## Au1 Sc5 (space group C2/m)
HSE06 results
density of states N(E) averaged over approximately EF ± 0.2 eV: 0.979 states/eV per atom

## Ge1 Ni1 Pd1 (space group P4/nmm)
MS-PBEl results
density of states N(E) averaged over approximately EF ± 0.2 eV: 0.163 states/eV per atom

## Hf2 S3 Sn1 Te3 (space group P3m1)
rVV10 results
density of states N(E) averaged over approximately EF ± 0.2 eV: 0.335 states/eV per atom
shear modulus (VRH average): 14.02 GPa
Young's modulus (Voigt–Reuss–Hill average): 36.73 GPa
second-order elastic constant C11: 82.68 GPa
second-order elastic constant C12: 24.50 GPa
second-order elastic constant C13: 14.56 GPa

## LaZn2Al2 (space group P4/mmm)
WC results
density of states N(E) averaged over approximately EF ± 0.2 eV: 0.283 states/eV per atom
shear modulus (VRH average): 69.55 GPa
Young's modulus (Voigt–Reuss–Hill average): 164.5 GPa
second-order elastic constant C11: 164.2 GPa
second-order elastic constant C12: 36.22 GPa
second-order elastic constant C13: 55.12 GPa

## Hg1 Mg2 Zr2 (space group I4/mmm)
HSE12 results
density of states N(E) averaged over approximately EF ± 0.2 eV: 0.632 states/eV per atom
shear modulus (VRH average): 28.64 GPa
Young's modulus (Voigt–Reuss–Hill average): 75.69 GPa
second-order elastic constant C11: 88.62 GPa
second-order elastic constant C12: 72.82 GPa
second-order elastic constant C13: 58.52 GPa

## C5 Si3 W2 (space group R3m)
revTPSS results
density of states N(E) averaged over approximately EF ± 0.2 eV: 0.279 states/eV per atom

## Pt3Mg2Cu (space group P-3m1)
HSEsol results
density of states N(E) averaged over approximately EF ± 0.2 eV: 0.360 states/eV per atom

## Hf1 Sb1 Ti1 (space group I4/mmm), using the TiTaSb cell parameters
PBEsol results
density of states N(E) averaged over approximately EF ± 0.2 eV: 0.972 states/eV per atom